DFT results

Au2VTa5 (space group P-4m2); r2SCAN meta-GGA; net magnetization: 0.27 μ_B/atom
La2MgCN (space group Cmmm), 1/1 SL; DFT (PBEsol); electronic density of states near the Fermi level (within about 0.4 eV): 0.483 states/eV per atom
Ga3Al3N3P2As (space group P1), 2/2 SL; SevenNet-0 (machine-learned potential); B0: 79 GPa
W6CrV (space group Pmmm), 1/1 SL; AM05; electronic density of states near the Fermi level (within about 0.4 eV): 0.500 states/eV per atom
ordered Ba0.5Sr0.5Mg0.5Zn0.5Si (space group Pm), 2/2 SL; HSE06 hybrid DFT; electronic density of states near the Fermi level (within about 0.4 eV): 0.098 states/eV per atom
GaIr2Ge (space group P21/c), 2/2 SL; PET-OMat-S (machine-learned potential); formation enthalpy: -0.29 eV atom⁻¹
GaAgCuRuSc4 (space group R-3m), 2/2 SL; r2SCAN meta-GGA; volume: 18.0 A^3/atom
Co4Pt2Al3Ga3 (space group Pmmm), 1 + 1 superlattice; SevenNet-0 (machine-learned potential) (remark: doubtful: it relaxed to a cell whose proportions differ from the given one's by over 8%); Hill shear modulus: 34.82 GPa; Hill-averaged Young's modulus: 97.71 GPa; Poisson's ratio (Hill): 0.403; longitudinal wave velocity of the polycrystalline aggregate: 4.671 km s⁻¹; S-wave velocity of the polycrystalline material: 1.883 km s⁻¹; Debye characteristic temperature from elastic data: 270.7 K
Pt2Al3 (space group P-3m1); HISS; volume: 15.8 A^3/atom
PbCuNi2 (space group Pmmn); MACE-MPA-0 (machine-learned potential); volume: 14.2 A^3/atom
NbZrBa2O6 (space group Pmma), 2/2 SL; optB88-vdW; electronic density of states near the Fermi level (within about 0.4 eV): 0.166 states/eV per atom
β-MoB2 (space group R-3m); SevenNet-l3i5 (machine-learned potential); formation enthalpy: -0.46 eV atom⁻¹ [measured: MoB2 (phase not stated): formation enthalpy = -23 kcal/mol, or -0.332 eV/atom (298 K)]